Calculated properties

entrance-channel complex of the gas-phase TiF4 + H2O2 → Ti(OOH)F3 + HF protolysis, multiplicity: singlet | PW6B95-D3(BJ)//ωB97X-D3(BJ) (remark: not checked against measurements) | 298 K enthalpy referenced to the isolated reactants: -42.8 kJ/mol
intermediate of the gas-phase reaction Al(CH3CH(CH3)O)(CH3)2 + SiH(OSiH3)3 → Al(Si(OSiH3)3)(CH3)2 + CH3CH(CH3)OH, singlet, whose only reacting bonds are the old Al-O and the new H-O; second reactant: a molecular model of a hydride; surface modeled: silica | r2SCAN-D4//ωB97X-D3(BJ) (remark: not checked against measurements) | 298 K enthalpy referenced to the isolated reactants: 78.9 kJ/mol
reactant complex of the gas-phase ligand exchange Al(CH3CH(CH3)O)(CH3)2 + AlCl3 → Al(CH3CH(CH3)O)(CH3)Cl + Al(CH3)Cl2, multiplicity: singlet | r2SCAN-D4//ωB97X-D3(BJ) (remark: not checked against measurements) | 298 K enthalpy referenced to the isolated reactants: -226.2 kJ/mol
reaction intermediate of MoO2Cl2 + AlI3 → MoO2ClI + AlClI2 (ligand exchange, gas phase), singlet state, old and new bonds both present | r2SCAN-D4//ωB97X-D3(BJ) (remark: not checked against measurements) | 298 K enthalpy referenced to the isolated reactants: -39.7 kJ/mol
product complex of the gas-phase protolysis CoCp2 + HCOOH → Co(HCOO)Cp + CpH, multiplicity = 2 | PW6B95-D3(BJ)//ωB97X-D3(BJ) (remark: not checked against measurements) | 298 K enthalpy referenced to the isolated reactants: 19.3 kJ/mol
reactant complex of the gas-phase abstraction Ir(EtCp)(chd) + OH → Ir(cyclo[CH2CHCHCHCHCH])(EtCp) + H2O, doublet; chd: 1,3-cyclohexadiene | PBE0-D3(BJ)//ωB97X-D3(BJ) (remark: not checked against measurements) | 298 K enthalpy referenced to the isolated reactants: -110.4 kJ/mol
reaction intermediate of ZrF4 + BH3 → ZrHF3 + BH2F (ligand exchange, gas phase), singlet state, old and new bonds both present | PW6B95-D3(BJ)//ωB97X-D3(BJ) (remark: not checked against measurements) | 298 K enthalpy referenced to the isolated reactants: -71.9 kJ/mol
product complex of the gas-phase protolysis Ir(MeCp)(chd) + CH3OH → Ir(CH3O)(chd) + MeCpH, singlet; MeCpH: 1-methylcyclopentadiene, chd: 1,3-cyclohexadiene | r2SCAN-D4//ωB97X-D3(BJ) (remark: not checked against measurements) | 298 K enthalpy referenced to the isolated reactants: 53.6 kJ/mol
entrance-channel complex of the gas-phase In(CH3)3 + CH3OH → In(CH3O)(CH3)2 + CH4 protolysis, multiplicity: singlet | PBE0-D3(BJ)//ωB97X-D3(BJ) (remark: not checked against measurements) | 298 K enthalpy referenced to the isolated reactants: -41.3 kJ/mol
gas-phase In(CH3)3 + AlI3 ligand-exchange product complex before dissociation into In(CH3)2I and Al(CH3)I2, multiplicity: singlet | r2SCAN-D4//ωB97X-D3(BJ) (remark: not checked against measurements) | 298 K enthalpy referenced to the isolated reactants: -165.0 kJ/mol
intermediate of the gas-phase ligand exchange Ni(CH2CHCH2)Cp + AlCl3 → Ni(CH2CHCH2)Cl + AlCpCl2, singlet state, old and new bonds both present | r2SCAN-D4//ωB97X-D3(BJ) (remark: not checked against measurements; spin-contaminated) | 298 K enthalpy referenced to the isolated reactants: -69.5 kJ/mol
intermediate of the gas-phase oxidative addition Ir(EtCp) + CH4 → IrH(EtCp)(CH3), triplet state, old and new bonds both present | ωB97M-V//ωB97X-D3(BJ) (remark: not checked against measurements; strong spin-orbit coupling is left out) | 298 K enthalpy referenced to the isolated reactants: -75.4 kJ/mol
reactant complex of the gas-phase insertion SiH(N(CH3)2)3 + SiH2 → CH3N(CH3)Si(N(CH3)2)(SiH3)N(CH3)CH3, multiplicity: singlet | PBE0-D3(BJ)//ωB97X-D3(BJ) (remark: not checked against measurements) | 298 K enthalpy referenced to the isolated reactants: -126.4 kJ/mol
reactant complex (RC) for MoO2Br2 + HOSiH2OSiH2OH → MoO2(OSiH2OSiH2OH)Br + HBr in the gas phase, singlet; path: proton relay through the neighboring OH; second reactant: a molecular model of a pair of neighbouring silanols; surface modeled: silica | PBE0-D3(BJ)//ωB97X-D3(BJ) (remark: not checked against measurements) | 298 K enthalpy referenced to the isolated reactants: -61.5 kJ/mol
gas-phase NbI5 + Zn(C2H5)2 ligand-exchange product complex before dissociation into Nb(C2H5)I4 and Zn(C2H5)I, multiplicity: singlet | PW6B95-D3(BJ)//ωB97X-D3(BJ) (remark: not checked against measurements) | 298 K enthalpy referenced to the isolated reactants: -135.9 kJ/mol
exit-channel complex of the gas-phase MoF6 + Si(NH2)4 → Mo(NH2)F5 + SiF(NH2)3 reaction, singlet; second reactant: a molecular model of an amino group; surface modeled: silicon nitride | PBE0-D3(BJ)//ωB97X-D3(BJ) (remark: not checked against measurements) | 298 K enthalpy referenced to the isolated reactants: -112.4 kJ/mol